GeTe in P3m1, no. 156 | r2SCAN+rVV10 | electrostatic potential step across the monolayer 0.06 eV | geometric thickness of one layer (without vdW radii) 1.55 angstrom | single-layer strain on separation from the parent crystal -1.3 % | bulk interlayer spacing 4.59 angstrom | shortest interlayer contact distance d_min 3.81 angstrom
TlBaSCl in R3m | r2SCAN+rVV10 | electrostatic potential step across the monolayer 1.72 eV | geometric thickness of one layer (without vdW radii) 4.96 angstrom | single-layer strain on separation from the parent crystal 0.0 % | bulk interlayer spacing 7.67 angstrom | shortest interlayer contact distance d_min 3.65 angstrom